| compound | symmetry | method | result |
|---|---|---|---|
| rhombohedral Br$_{6}$CdRb$_{2}$Sn | R3 | GW (G0W0@r2SCAN) | calculated min. direct gap 3.661 eV |
| monoclinic InSSb$_{3}$Se$_{5}$ | Cm | r2SCAN+D3(BJ) | directionally averaged hole effective mass (harmonic mean) 0.419 m0; highest Γ-point phonon frequency of the simulation cell 225.6 cm^-1 |